At the GFN1-xTB (tight binding) level, an atomically thin sheet of MoSe4W (+1% in-plane biaxial strain) shows an electron effective mass of 0.54 m₀.
At the RPBE level, O6PbSrTi2 [P4/mmm] (remark: doubtful) shows an electron effective mass of 0.65 m₀.